First-principles data

When Bi₃SbSeTe₅ (#6) is calculated with PBE+D3(BJ) (remark: doubtful: the gap is so narrow that the bands may be inverted), the me* is 0.12 m0.
We ran DFT (PBEsol) on AsBGaSb (#160) and found that its me* is 0.30 m0.